Simulation summary

formula	symmetry	system	method	remark	result
alpha-quartz SiO2	-	point defect Re(Si), spin-polarized, total moment 1 μB at charge state 0 and 2 μB at charge state -1, not the lowest-energy structure but a metastable one at charge state -1	HISS	such barriers missed their lab check, and real ones can be far lower	Marcus capture barrier (electron capture at charge 0) 0.17 eV
wurtzite GaN	P63mc	W on Ga's site, net spin 0 μB at charge +3 and 1 μB at charge +2	r²SCAN	such barriers missed their lab check, and real ones can be far lower	Marcus capture barrier (electron capture at charge +3) 0.24 eV; classical capture barrier from the configuration-coordinate curves (hole capture at charge +2) 0.08 eV; Marcus capture barrier (hole capture at charge +2) 0.08 eV
diamond cubic Si	-	Au(Si)-F(i), net magnetization 2 μB (q = 0), 1 μB (q = -1)	HISS	it has rearranged away from the named sites; the spin is unsure; one vibration describes it poorly; such barriers missed their lab check, and real ones can be far lower	Marcus capture barrier (electron capture at charge 0) 0.01 eV; Marcus capture barrier (hole capture at charge -1) 0.77 eV
monoclinic HfO2	-	point defect Ni(Hf), net magnetization 2 μB (q = -2), 1 μB (q = -3)	DD-r²SCAN	the carrier changes its orbital on the way; one vibration describes it poorly; from an extrapolated curve; such barriers missed their lab check, and real ones can be far lower	Marcus capture barrier (electron capture at charge -2) 0.25 eV
β-Si3N4	P63/m	interstitial Fe, net spin 2 μB at charge 0 and 3 μB at charge -1, in a metastable form at charge 0	HSE06	a lower electronic state was found; such barriers missed their lab check, and real ones can be far lower	Marcus capture barrier (hole capture at charge -1) 0.89 eV
monoclinic ZrO2	P21/c	Ru on Zr's site, net spin 2 μB at charge 0 and 1 μB at charge -1	HSE06	the host also self-traps holes; such barriers missed their lab check, and real ones can be far lower	Marcus capture barrier (hole capture at charge -1) 1.08 eV
monoclinic HfZrO4	No. 7	point defect Mn(Hf), net magnetization 3 μB (q = 0), 4 μB (q = -1)	DD-r²SCAN	such barriers missed their lab check, and real ones can be far lower	Marcus capture barrier (electron capture at charge 0) 1.32 eV
cubic GaAs	-	point defect Ru(Ga), net magnetization 1 μB (q = 0), 2 μB (q = -1)	DD-r²SCAN	the spin is unsure; such barriers missed their lab check, and real ones can be far lower	Marcus capture barrier (electron capture at charge 0) 0.02 eV; Marcus capture barrier (hole capture at charge -1) 1.41 eV
InGaZnO4	P2/m	Rh on Ga's site, with its cations ordered, net spin 0 μB at charge +2 and 1 μB at charge +1	DD-r²SCAN	a lower electronic state was found; such barriers missed their lab check, and real ones can be far lower	Marcus capture barrier (electron capture at charge +2) 0.77 eV; classical capture barrier from the configuration-coordinate curves (hole capture at charge +1) 0.00 eV; Marcus capture barrier (hole capture at charge +1) 0.01 eV
β-Ga2O3	-	point defect As(O), on O bonded to 3 Ga at 1.91 Å on average, magnetization 0 μB per cell at charge +3 and 1 μB per cell at charge +2, not the lowest-energy form at charge +3	HSE06	it has rearranged away from the named sites; one charge is never the lowest (negative U); the host also self-traps holes; from an extrapolated curve; such barriers missed their lab check, and real ones can be far lower	Marcus capture barrier (hole capture at charge +2) 0.05 eV
zinc-blende SiGe	-	point defect W(i), ordered-alloy cell, N↑ − N↓ equivalent to 1 μB with defect charge +1 and 0 μB with defect charge 0	DD-r²SCAN	such barriers missed their lab check, and real ones can be far lower	Marcus capture barrier (hole capture at charge 0) 0.09 eV
wurtzite ZnO	P63mc	K on Zn's site, net spin 1 μB at charge 0 and 0 μB at charge -1	HSE06	from an extrapolated curve; such barriers missed their lab check, and real ones can be far lower	Marcus capture barrier (electron capture at charge 0) 0.69 eV; classical capture barrier from the configuration-coordinate curves (hole capture at charge -1) 0.03 eV; Marcus capture barrier (hole capture at charge -1) 0.05 eV